Calculated properties

rVV10 run on KEuGeS4 [P21] finished: heat of formation = -1.19 eV atom⁻¹